PdAu (P4/nmm), (110) surface, 8.1 Å film / GGA-PBE / surface energy 1.27 J/m2
wolframite-type ScTaO4 (P2/c), (001) surface, 7.7 Å film / PET-MAD-S 1.6 (machine-learned potential) / surface energy 1.61 J/m2
NiAl3 (C2/m, #12), (010) face, 4.2 Å thin film / GGA-PBE (remark: doubtful: it includes the strain energy of another functional's geometry) / surface energy 1.22 J/m2
B11 TiAg (P4/nmm), (100) surface, 8.6 Å film / r²SCAN (remark: doubtful: it includes the strain energy of another functional's geometry) / surface energy 1.80 J/m2
hexagonal Mn3Ga (P6_3/mmc, #194), (0001) face, 4.2 Å thin film / GGA-PBEsol (remark: doubtful: it includes the strain energy of another functional's geometry) / surface energy 2.14 J/m2
LiPd (P-6m2), (11-20) surface, 5.5 Å film / GGA-PBEsol / surface energy 1.37 J/m2
MnP-type PdSi (Pnma, #62), (010) face, 13.8 Å thin film / GGA-PBEsol / surface energy 1.62 J/m2
CrB-type ZrNi, (010) face, 9.9 Å thin film / LDA (remark: doubtful: it includes the strain energy of another functional's geometry) / surface energy 1.88 J/m2
MnP-type NiSi (Pnma, #62), (001) face, 5.6 Å thin film / LDA (remark: doubtful: it includes the strain energy of another functional's geometry) / surface energy 2.31 J/m2
ScCu2GaO4 (P-3m1, #164), (11-20) face, 7.7 Å thin film / LDA (remark: doubtful: it includes the strain energy of another functional's geometry) / surface energy 1.20 J/m2
PdTeSe (P3m1), (11-20) surface, 5.9 Å film / PET-OMAD-S (machine-learned potential) / surface energy 0.69 J/m2
CsCl-type NiAl, (110) face, 6.1 Å thin film / GGA-PBE / surface energy 1.58 J/m2
ordered Zr0.5Ti0.5N (Pmmn, #59), (010) face, 8.8 Å thin film / WC (remark: doubtful: it includes the strain energy of another functional's geometry) / surface energy 1.50 J/m2
TiTaAl4 (Amm2), (010) surface, 3.9 Å film / GGA-PBE (remark: doubtful: it includes the strain energy of another functional's geometry) / surface energy 1.78 J/m2
MnBi (P6_3/mmc, #194), (10-10) face, 14.9 Å thin film / rev-vdW-DF2 (remark: doubtful: it includes the strain energy of another functional's geometry) / surface energy 0.89 J/m2
RuCoSi2 (P4/mmm, #123), (110) face, 6.2 Å thin film / PET-MAD-S 1.6 (machine-learned potential) / surface energy 1.35 J/m2